## CaNpP2 [R-3m]
hybrid DFT (HSE06) results
calculated E_gap: 1.13 eV

## Ba5Ho8Zn4O21 [I4/m]
DFT (r2SCAN) results
mean Bader atomic volume of barium: 22.9 Å³
mean Bader atomic volume of holmium: 12.6 Å³
mean Bader atomic volume of zinc: 9.4 Å³
mean Bader atomic volume of oxygen: 13.3 Å³